Simulation summary

KSrCO3F (P-6m2), -1% biaxial strain in the (0001) plane / PBE / ΔE vs. the undeformed cell: 1.477 meV atom⁻¹ / avg. in-plane stress (+ = tension): -1.143 GPa
thiogallate-type Al2CdS4, -1% biaxial strain parallel to (110) / PBEsol / ΔE vs. the undeformed cell: 1.290 meV atom⁻¹ / avg. in-plane stress (+ = tension): -0.845 GPa
O8Sc2TaV (#82), +3% (001) biaxial strain, out-of-plane dimension fixed / PBEsol / ΔE vs. the undeformed cell: 25.00 meV atom⁻¹ / avg. in-plane stress (+ = tension): 11.53 GPa
ordered Ge0.75Si0.25 (#160), -2% biaxial strain parallel to (10-10) / Tersoff (force field) / ΔE vs. the undeformed cell: 10.21 meV atom⁻¹ / avg. in-plane stress (+ = tension): -3.862 GPa
Bi2SSeTe, ultrathin sheet, in-plane ε_xx = ε_yy = -0.75% / r2SCAN / ΔE vs. the undeformed cell: 0.938 meV atom⁻¹ / average in-plane stress (tensile positive): -0.665 N/m
Br2Ni (#166), +0.8% biaxial strain parallel to (0001) / CHGNet 0.3.0+D3(BJ) (machine-learned potential) / ΔE vs. the undeformed cell: 0.554 meV atom⁻¹ / avg. in-plane stress (+ = tension): 0.485 GPa
Al7CoTi4 (#44), -3% biaxial strain parallel to (001) / SevenNet-l3i5 (machine-learned potential) / ΔE vs. the undeformed cell: 11.91 meV atom⁻¹ / avg. in-plane stress (+ = tension): -4.517 GPa
Al2O5Sn (#63), -0.8% biaxial strain parallel to (001) / PBEsol / ΔE vs. the undeformed cell: 1.397 meV atom⁻¹ / avg. in-plane stress (+ = tension): -2.434 GPa
NbMoSe3S (P3m1), -3% biaxial strain in the (0001) plane / r²SCAN+rVV10 (remark: doubtful: it includes the strain energy of another functional's geometry) / ΔE vs. the undeformed cell: 49.94 meV atom⁻¹
Co3Fe4Ni (#229), -1.5% uniaxial deformation along [001] / MACE-MPA-0 (machine-learned potential) / ΔE vs. the undeformed cell: 1.064 meV atom⁻¹ / longitudinal stress in uniaxial tension (+) or compression (−): -1.978 GPa
Se2Zr (#164), -4.5% [11-20] uniaxial strain, lateral dimensions fixed / LDA / ΔE vs. the undeformed cell: 18.50 meV atom⁻¹ / longitudinal stress in uniaxial tension (+) or compression (−): -5.685 GPa
cubic perovskite BaO3Zr, +1.6% biaxial strain parallel to (110) / PET-OMAD-S (machine-learned potential) / ΔE vs. the undeformed cell: 6.790 meV atom⁻¹ / avg. in-plane stress (+ = tension): 4.516 GPa
ordered Ge0.5Si0.5O2 (#65), -2% biaxial strain parallel to (001) / PBEsol / ΔE vs. the undeformed cell: 11.01 meV atom⁻¹ / avg. in-plane stress (+ = tension): -10.20 GPa
α-AlLiO2 (#166), +0.5% biaxial strain parallel to (11-20) / LDA / ΔE vs. the undeformed cell: 0.323 meV atom⁻¹ / avg. in-plane stress (+ = tension): 1.839 GPa
AlIn2N4Sc (#8), +2% [100] uniaxial strain, lateral dimensions fixed / PBE / ΔE vs. the undeformed cell: 3.808 meV atom⁻¹ / longitudinal stress in uniaxial tension (+) or compression (−): 4.325 GPa
Cu2H2OS (#6), -0.8% biaxial strain parallel to (001) / optB88-vdW (remark: doubtful: it relaxed to a cell whose proportions differ from the given one's by over 8%) / ΔE vs. the undeformed cell: 0.330 meV atom⁻¹ / avg. in-plane stress (+ = tension): -0.355 GPa
SnGeSeTe (R3m), +3% uniaxial strain along [0001] / LDA / ΔE vs. the undeformed cell: 2.852 meV atom⁻¹ / longitudinal stress in uniaxial tension (+) or compression (−): 1.135 GPa
MnO3Sn (#161), -1% biaxial strain parallel to (0001) / rigid-ion Morse (force field) / ΔE vs. the undeformed cell: 2.167 meV atom⁻¹ / avg. in-plane stress (+ = tension): -2.952 GPa
antifluorite Na2S (Fm-3m), +0.5% biaxial strain in the (001) plane / PBE / ΔE vs. the undeformed cell: 0.022 meV atom⁻¹ / avg. in-plane stress (+ = tension): 0.302 GPa
1T-HfSe2 (#164), +3% shear, axes [11-20] and [0001] / PET-OMat-S+D3(BJ) (machine-learned potential) / ΔE vs. the undeformed cell: 1.151 meV atom⁻¹ / τ_shear: 0.497 GPa
Au7Bi3In3Sn2 (#156), -1% biaxial strain parallel to (0001) / PET-MAD-S 1.6 (machine-learned potential) / ΔE vs. the undeformed cell: 0.357 meV atom⁻¹ / avg. in-plane stress (+ = tension): -0.236 GPa
AgCuCl2 (P3m1), +1.2% biaxial strain in the (0001) plane / GFN1-xTB (tight binding) / ΔE vs. the undeformed cell: 1.049 meV atom⁻¹ / avg. in-plane stress (+ = tension): 0.598 GPa
ordered W0.5Mo0.5Ru3 (#187), +2% [0001] uniaxial strain, lateral dimensions fixed / PET-OMAD-S (machine-learned potential) / ΔE vs. the undeformed cell: 9.567 meV atom⁻¹ / longitudinal stress in uniaxial tension (+) or compression (−): 10.80 GPa
ordered AlAs0.5P0.5 (#156), +3% (10-10) biaxial strain, out-of-plane dimension fixed / PBE+D3 / ΔE vs. the undeformed cell: 21.78 meV atom⁻¹ / avg. in-plane stress (+ = tension): 4.996 GPa